First-principles data

Formula; Case; Functional; Remark; Final-state relaxation term in BE(O 1s) − BE(substrate O 1s) [eV]
hydroxylated wurtzite ZnO(0001), with 5.6 bridging OH per nm²; "surface O atom (bonded to Zn, and to Sn of the adsorbate; 0.6 Å above the adsorbate-free surface's top heavy atom) beside the adsorbed product of the step O-SnCl3* + H2O → O-SnCl2(OH)* + HCl (earlier: SnCl4 binds at O-H and loses Cl as HCl), coverage 0.92 per nm²"; r²SCAN ΔSCF on r²SCAN+rVV10 geometries; "its lab check passed, but had no case like this; the slab has an unscreened polarization field; the product may have lower forms"; 0.08